1. interstitial H in a stack of monoclinic HfO2(001) between TaC(001) electrodes, 3.8 Å inside the electrode from interface 2, 7.5×10¹³ per cm²: HSE06 (remark: one site in one model) Bader charge of the H atom -0.17 e
2. GaP (gallium phosphide), H interstitial: r²SCAN net atomic charge of H from Bader analysis, defect charge state +1 -0.57 e, net atomic charge of H from Bader analysis, defect charge state -1 -0.49 e
3. normal spinel Al₂MgO₄, substitutional H on the O site: r²SCAN net atomic charge of H from Bader analysis, defect charge state +1 -0.84 e, net atomic charge of H from Bader analysis, defect charge state -1 -0.90 e
4. Ge, H interstitial: r²SCAN net atomic charge of H from Bader analysis, defect charge state +1 -0.41 e, net atomic charge of H from Bader analysis, defect charge state -1 -0.42 e